DFT results

Compound, Symmetry, System, Theory, Remark, Result
alpha-alumina, -, "H in an interstitial position neighboring a Ca-for-Al substitution, charge +2, C1 symmetry", RPBE at r2SCAN's lattice, -, d(H–O) at the defect 0.997 Å; d(H···O) from the defect H to the closest acceptor it faces 1.746 Å
"a-SiC:H (42 at.% H, Si40C44H60)", -, "one CO2 molecule, at one cell's bottleneck, centred 1.48 Å from the nearest atom of the undisturbed glass, closest contact C to H 2.00 Å", PBE0-D3(BJ) on r2SCAN+rVV10 geometries, "not checked against measurements; the glass is a bond-switching model; for the intact gas, which may also react with the glass", "overall permeation barrier along the optimal minimum-energy path (MEP) through the glass, referenced to the isolated gas species 0.78 eV; migration barrier from the lowest-energy site to the highest saddle point on the most favorable path through the glass 1.09 eV"
monoclinic hafnium oxide, No. 14, "C in an interstitial position, net spin 0 μB at charge +2 and 1 μB at charge +1", r2SCAN meta-GGA, the host also self-traps holes; such values missed their lab check, emission FWHM at 0 K for hole capture in charge state +1 0.64 eV
"As–Cd pair (neutral atoms, isolated)", -, "lowest electronic state found, relative to the separate atoms", scalar-relativistic ωB97M-V, not checked against measurements, two-body interaction energy at 0.3 Å separation 9673.1 eV; two-body interaction energy at 0.35 Å separation 6496.8 eV; two-body interaction energy at 0.4 Å separation 4583.7 eV; two-body interaction energy at 0.45 Å separation 3261.9 eV; two-body interaction energy at 0.5 Å separation 2321.9 eV; two-body interaction energy at 0.6 Å separation 1270.3 eV
gas-phase dissociative electron attachment e⁻ + ZnMe(SiMe3) → Zn(SiMe3) + CH3⁻, -, -, B2GP-PLYP-D3(BJ)//ωB97X-D3(BJ), not checked against measurements, thermochemical threshold at 0 K 2.93 eV
C2H6 adsorbed on bare Cu(111), -, "coverage 1.14 per nm², intact", r2SCAN+rVV10, -, minimum non-bonding separation of adsorbate H from surface Cu 2.39 Å; largest change in C-H bond length on adsorption 0.009 Å; largest change in C-C bond length on adsorption -0.003 Å
α-quartz silica, No. 154, "Ir in an interstitial position, charge +1, spin 1, about C2 symmetry, nucleus: Ir with 2 O at 2.08 Å, part of the defect and with the most spin", HSE06 hybrid DFT, "transition-metal guests' couplings missed their lab check; much of the isotropic part may be the PAW potential's error; the PAW potential made test molecules' isotropic parts too large; the orbital term is left out, and may be large; the isotropic part lacks core polarization; in a test radical the isotropic part was over 25% off the all-electron value", principal value of A(¹⁹³Ir) with the smallest absolute value 427 MHz; intermediate-magnitude principal value of the ¹⁹³Ir hyperfine tensor 428 MHz; largest-magnitude principal value of the ¹⁹³Ir hyperfine tensor 438 MHz
"polar orthorhombic (Pca21) HfO2 with Ce on 6.25% of the cation sites, with the dopants filling adjacent cation planes in turn, normal to the polar phase's b axis", -, "stress-free, Hf30Ce2O64 cell, uniform polarization reversal with the polar and spacer layers swapping roles", r2SCAN+rVV10, not checked against measurements, "end-point energy difference of the switching path (final minus initial) at fixed dopant arrangement -0.1 meV per formula unit; c-axis spontaneous polarization, half the polarization change on switching 52.0 μC/cm2"
gaseous GaI, -, name: gallium monoiodide, ωB97M-V//ωB97X-D3(BJ), not checked against measurements, EA_adiab 0.48 eV
In2O3 (Ia-3) with Sn on 3.12% of the In sites (9.5×10²⁰ cm⁻³), -, "periodic array of neutral dopants, site beside 6 O, at the undoped r2SCAN lattice, site symmetry -3, no spin-orbit coupling", HSE06 on r2SCAN geometries, "not checked against measurements; another form is close in energy, and other methods may prefer it", Fermi level relative to the conduction band minimum in the rigid-band model of the undoped host with the same number of electrons 1.201 eV; N(E_F) of the undoped host with rigid bands filled to the same electron concentration 1.5e+21 per eV per cm³
Ni(111) with adsorbed CH3CH2CH2CH3, -, -, r2SCAN+rVV10//rev-vdW-DF2, the same calculation in rev-vdW-DF2 missed its lab check, binding energy to the surface (negative if bound) -0.58 eV; formation energy relative to CH4(g) and H2(g) 1.63 eV
formation of TaF5(g) from 1/4 Ta4F20(s), -, "molecular crystal, space group C2/m, 1 formula unit per primitive cell", r2SCAN-D4//rev-vdW-DF2, the same calculation in rev-vdW-DF2 missed its lab check on differences between like compounds, "ΔE_sub (static, no vibrations) 105.6 kJ/mol; heat of sublimation at 298 K 100.9 kJ/mol"
tetragonal (P42/nmc) ZrO2:Sr with Sr at a cation-site fraction of 6.25% and compensating V_O at an O-site fraction of 3.12%, -, "clamped to the polar phase's (111) plane at 0% biaxial strain, in its own lowest orientation, one quasi-random Zr30Sr2O62 cell", r2SCAN+rVV10, -, mean BEC of Sr 2.56 e; mean BEC of Zr 5.38 e; mean BEC of O -2.69 e
β-Si3N4(0001) surface with 6.0 NH2/nm² and 6.0 NH/nm², -, "reaction N-SiH2(NEt2)* + NH2 → N-SiH(NEt2)* + NH3 (hydrogen abstraction by a radical; following N-H* + SiH2(NEt2)2 → N-SiH2(NEt2)* + HNEt2; the grafted Si is bonded to one NH of the surface), 1.50 nm² cell", r2SCAN+rVV10, no other adsorption site was searched, zero-point energy correction to the adsorption energy before reaction 0.04 eV
mercury (Hg), No. 166, r2SCAN structure, HSE06 + Boltzmann transport with a constant mean free path, the same calculation in r2SCAN missed its lab check; the lattice has imaginary phonons at 295 K in one or more functionals, "ordinary R_H (B ∥ a, B → 0, 295 K) -0.955 ×10⁻¹⁰ m³/C; R_H (ordinary, B → 0, B ∥ c, T = 295 K, negative if electron-like) -0.777 ×10⁻¹⁰ m³/C; directional mean of the ordinary Hall coefficient for ω_cτ ≪ 1 at 295 K (R_H < 0 for electrons) -0.896 ×10⁻¹⁰ m³/C"
the reaction CH3CH2CH* → CH3CH2C* + H* on Si-terminated C49-TiSi2(021) (axes a < c < b), -, -, rev-vdW-DF2, -, C-H bond length in the transition state (breaking bond) 1.63 Å; TS imaginary mode frequency with a frozen slab (absolute value) 889 cm-1; q_Bader(ads) at the TS -1.49 e; zero-point energy correction to the forward activation energy -0.14 eV
SiMe4 adsorbed on a free sheet of graphene, -, "coverage 0.77 per nm², intact", r2SCAN+rVV10, -, net Bader charge of the adsorbate 0.00 e; Φ(with adsorbate) − Φ(without adsorbate) 0.03 eV
wurtzite GaN with Sc on 25% of the cation sites, -, "(0001) film at -2% biaxial strain, one quasi-random Ga36Sc12N48 cell", r2SCAN+rVV10, -, average Bader charge per Ga atom 1.65 e; average Bader charge per Sc atom 1.88 e; average Bader charge per N atom -1.71 e
gaseous [BMe2(NEt2)]2, -, -, PBE0-D3(BJ), -, "r(B-C) between the central atom and the ligand 1.612 Å; smallest B-N interatomic distance, central atom to ligand 1.636 Å; longest B-N bond length, centre to ligand 1.641 Å; intrinsic atomic orbital charge on the central B 0.25 e; net Bader charge on the B center 2.01 e; internuclear distance between the central atoms 2.247 Å"
iridium (Ir), No. 225, "Ir-site Cr impurity at the 60° dislocation (b = 1/2⟨110⟩), Burgers vector 1/2⟨110⟩, line along ⟨110⟩, glide plane (111), one defect per 8.1 Å of line", GGA-PBEsol, the same calculation in r2SCAN missed its lab check in other metals, "E_b to the dislocation, positive if attractive 0.29 eV"
a-Ga-Zn-O (cation ratio Ga:Zn = 5:1), -, "Ga atom (neighbours O at 1.84, 1.88 and 1.89 Å; nearest metal Ga at 3.17 Å; 1.64 Å from the defect) with the most spin in its sphere at an O vacancy (charge +1; the missing O was bonded to 3 Ga; nearest metals Ga at 1.6 Å, Ga at 2.3 Å, Ga at 2.5 Å, Ga at 2.9 Å and Ga at 3.3 Å)", r2SCAN meta-GGA, a learned potential made the glass; it may ionize in a larger cell; this form is never the stable one in HSE06, s-projected atomic spin population (PAW sphere) 0.148 electrons; n_p↑ − n_p↓ within the atomic PAW sphere 0.118 electrons; n_d↑ − n_d↓ in the atom's PAW sphere 0.002 electrons
InGaZnO4, P2/m, "Se on O's site, with its cations ordered, on the O site with 2 Ga + 2 Zn neighbours at a mean 2.03 Å, net spin 1 μB at charge +3 and 0 μB at charge +2, in a metastable form at charge +3", HISS, one charge is never the lowest (negative U); such values missed their lab check, "vertical PL energy, conduction band electron captured by the defect at q = +3 2.27 eV; vertical optical transition energy for hole ionization at q = +3 1.78 eV"
bare Ru(0001), -, "reaction Hf(OiPr)4 → C12H27HfO4* + H* (by C-H scission; Hf(OiPr)4 = tetraisopropoxohafnium) at a full inhibitor layer of butanethiol (bound by BuSH → C4H9S* + ½ H2; 5.7 per nm²), less one molecule per cell,, 1.57 nm² cell, gas at 10 Pa", transition-state theory on rev-vdW-DF2//r2SCAN+rVV10, not checked against measurements; an unconfirmed saddle; with estimated vibrations, "E_a(from adsorbed state, 250 °C) in the Arrhenius rate law 1.14 eV; log10 of the first-order rate constant for reaction of the adsorbed species, in s⁻¹, at 250 °C 0.4; log10 k_r (reverse reaction, k_r in s⁻¹) at 250 °C 9.7; log10 of the probability of reaction per gas-surface collision at 250 °C -12.4"
W(100) without adsorbates, -, "one impact of a neutral 8 eV He atom, incident along the normal, on a line that passes 1.81 Å from W at the top and 1.89 Å from W at the top, slab at 0 K, depths below the host's highest atom, negative above it", r2SCAN molecular dynamics, "one trajectory, not a mean", ΔE_pot at 26.5 fs 6.41 eV; ΔE_pot at 33.8 fs 7.42 eV; ΔE_pot at 45.9 fs 4.41 eV; ΔE_pot at 55.9 fs 2.11 eV; ΔE_pot at 60 fs 1.55 eV; ΔE_pot at 67.7 fs 1.26 eV